{"compound": "bare Mo(110)", "system": "surface Mo atom (bonded to 10 Mo, and to Cl of the adsorbate; level with the adsorbate-free surface's top heavy atom; one of 5 alike) beside reacted SiH2Cl2 (split into SiH2 (on Mo) and 2 × Cl (on Mo)), coverage 0.89 per nm²", "method": "r2SCAN ΔSCF on r2SCAN+rVV10 geometries", "remark": "its lab check passed, but had no case like this; other products may be lower", "core-level Mo 3d5/2 binding energy (from the Fermi level, calibrated to one measured line) [eV]": 227.76, "core-level Mo 3d5/2 binding-energy shift (relative to the substrate's own line) [eV]": -0.14, "initial-state part of the Mo 3d5/2 shift (relative to the substrate's own line) [eV]": 0.00, "final-state (screening) part of the Mo 3d5/2 shift (relative to the substrate's own line) [eV]": -0.14}